Computed values

Task: estimate the vdW-DF2 result for Ga substituting for Ge (site 1 of 8) in TaNb2MoGe8 [Pm] (1 in 16).
Answer: density of states within about 0.4 eV of the Fermi energy 0.581 states/eV per atom

Task: estimate the r2SCAN result for a V<sub>Sn</sub><sup>0</sup> center in tetragonal TaNbSn<sub>4</sub> [I4/mcm] (calculated in a cell of 24 atoms).
Answer: density of states within about 0.4 eV of the Fermi energy 0.540 states/eV per atom

Task: estimate the HSE06 result for a Sn<sub>In</sub> center (site 6 of 6) in triclinic IrIn<sub>6</sub>Se<sub>2</sub>S [P1] (doped with 5.56% tin) (remark: doubtful: the average over energy may be far from the value at the Fermi level itself, and can even change the other way).
Answer: density of states within about 0.4 eV of the Fermi energy 0.131 states/eV per atom

Q: What does AM05 give for Ni substituting for Rh (next to 1 As, 2 Rh and 5 Sn) in Rh4Sn3As [Pm] (1 in 16)?
A: The density of states within about 0.4 eV of the Fermi energy is 0.432 states/eV per atom.

Q: What does PBEsol give for tetragonal Sc<sub>2</sub>Ru<sub>4</sub>GaAl [P4/mmm]?
A: The density of states within about 0.4 eV of the Fermi energy is 0.990 states/eV per atom.

Q: What does OFR2 give for B substituting for C in Ti4SiC2S [P-6m2] (1 in 8)?
A: The density of states within about 0.4 eV of the Fermi energy is 0.363 states/eV per atom.

Task: estimate the PBEsol result for a P<sub>S</sub> center in tetragonal AuCu<sub>2</sub>GaS<sub>4</sub> [I-42m] (1/16 substitution).
Answer: density of states within about 0.4 eV of the Fermi energy 0.546 states/eV per atom

Task: estimate the HSE06 result for a Zn<sub>Au</sub> center (site 2 of 2) in hexagonal SrAuAs [P-6m2] (1/12 substitution).
Answer: density of states within about 0.4 eV of the Fermi energy 0.172 states/eV per atom

Q: What does vdW-DF2 give for Hf2ZrNi2Si3 [C2/m]?
A: The density of states within about 0.4 eV of the Fermi energy is 0.536 states/eV per atom.

Task: estimate the optB88-vdW result for NaCl-type indium monoarsenide (remark: doubtful).
Answer: density of states within about 0.4 eV of the Fermi energy 0.456 states/eV per atom

Task: estimate the r2SCAN result for Mn substituting for Au in NbAu2 [P6/mmm] (1 in 18).
Answer: density of states within about 0.4 eV of the Fermi energy 0.431 states/eV per atom, spin polarisation of the electronic states near the Fermi level -24.62 % and largest atomic spin magnetic moment 3.950 Bohr magnetons

Task: estimate the r2SCAN result for a Ga<sub>Co</sub> center in monoclinic CoNi<sub>3</sub>Al<sub>4</sub> [C2/m] (1/4 substitution).
Answer: density of states within about 0.4 eV of the Fermi energy 0.377 states/eV per atom, spin polarisation of the electronic states near the Fermi level -13.16 %, M<sub>tot</sub> per cell 3.689 Bohr magnetons and largest atomic spin magnetic moment 1.168 Bohr magnetons

Task: estimate the PBEsol result for a V<sub>Cr</sub><sup>0</sup> center in cubic Laves phase HfCr<sub>2</sub> (calculated in a cell of 24 atoms).
Answer: density of states within about 0.4 eV of the Fermi energy 0.987 states/eV per atom

Task: estimate the PBEsol result for a neutral N-on-C antisite in Nb2CN [P-6m2] (32-atom cell).
Answer: density of states within about 0.4 eV of the Fermi energy 0.374 states/eV per atom

Q: What does HSE06 give for Zr substituting for Gd in GdNiAl [P-62m] (1 in 9)?
A: The density of states within about 0.4 eV of the Fermi energy is 0.534 states/eV per atom, the spin polarisation of the electronic states near the Fermi level is 3.68 %, the M<sub>tot</sub> per cell is 58.83 Bohr magnetons and the largest atomic spin magnetic moment is 7.157 Bohr magnetons.

Task: estimate the r2SCAN+rVV10 result for Mg substituting for Si in B20 NiSi [P213] (1 in 16).
Answer: density of states within about 0.4 eV of the Fermi energy 0.292 states/eV per atom

Q: What does PBEsol give for tetragonal Y<sub>2</sub>NiAl<sub>4</sub>Si<sub>2</sub> [I4/mmm] (remark: doubtful: it relaxed to a cell whose proportions differ from the given one's by over 8%)?
A: The density of states within about 0.4 eV of the Fermi energy is 0.321 states/eV per atom.

Task: estimate the MS-PBEl result for a V<sub>O</sub><sup>0</sup> center in orthorhombic Zr<sub>4</sub>CO [Pnc2] (calculated in a cell of 24 atoms).
Answer: density of states within about 0.4 eV of the Fermi energy 0.765 states/eV per atom

Task: estimate the r2SCAN+SOC result for cubic NiAl<sub>7</sub> [Fm-3m].
Answer: density of states within about 0.4 eV of the Fermi energy 0.409 states/eV per atom

Q: What does HSE06 give for a Sb<sub>Se</sub> center (next to 1 Cu, 2 Mn and 1 Rh) in orthorhombic CuMnRhSe<sub>4</sub> [Imma] (1/16 substitution) (remark: not the ground state)?
A: The density of states within about 0.4 eV of the Fermi energy is 0.268 states/eV per atom, the spin polarisation of the electronic states near the Fermi level is 45.03 %, the M<sub>tot</sub> per cell is 11.85 Bohr magnetons and the largest atomic spin magnetic moment is 3.904 Bohr magnetons.

Q: What does MS0 give for a Zn<sub>Au</sub><sup>0</sup> center (next to 1 Au and 11 Zn) in orthorhombic Au<sub>3</sub>Zn<sub>13</sub> [Amm2] (calculated in a cell of 32 atoms)?
A: The density of states within about 0.4 eV of the Fermi energy is 0.284 states/eV per atom.

Q: What does r2SCAN+SOC give for In substituting for Sc (next to 3 Sb, 2 Sc and 3 Te) in Sc10Sb3Te3 [P-62m] (1 in 20)?
A: The density of states within about 0.4 eV of the Fermi energy is 0.746 states/eV per atom.

Q: What does PBEsol give for a neutral H interstitial in Y2Pt4Ge3Si [P-4m2] (30-atom cell)?
A: The density of states within about 0.4 eV of the Fermi energy is 0.392 states/eV per atom.

Q: What does PBEsol give for a Pb<sub>Bi</sub> center in hexagonal Ga<sub>3</sub>Bi [P6<sub>3</sub>/mmc] (1/6 substitution) (remark: doubtful)?
A: The density of states within about 0.4 eV of the Fermi energy is 0.370 states/eV per atom.